amorphous SiO2 surface with an OH density of 4.1 nm⁻², H2 adsorbed on a full inhibitor layer of benzotriazole (bound by benzotriazole + OH* → C6H4N3* + H2O; 2.1 per nm²), 1.45 nm² cell by rev-vdW-DF2//r2SCAN+rVV10 (remark: r2SCAN+rVV10 missed its lab check on layers' densities and losses; one patch of a glass that a learned potential made; the slab has a lower form) -> molecular adsorption energy, E(surface + molecule) − E(surface) − E(molecule) -0.07 eV
NH2/NH-terminated amorphous Si3N4 (4.3 NH2/nm², 4.3 NH/nm²), bis(ethylcyclopentadienyl)ruthenium adsorbed on a full inhibitor layer of trichloro(propyl)silane (bound by Si(nPr)Cl3 + H* → SiC3H7Cl2* + HCl; 2.6 per nm²), less one molecule per cell,, 1.16 nm² cell by rev-vdW-DF2//r2SCAN+rVV10 (remark: not checked against measurements; one patch of a glass that a learned potential made; the slab has a lower form) -> molecular adsorption energy, E(surface + molecule) − E(surface) − E(molecule) -0.67 eV